Computed values

Task: estimate the HSE06 result for N6 Na3 Np2 Ta1 [C2/m].
Answer: calculated VBM–CBM gap 0.57 eV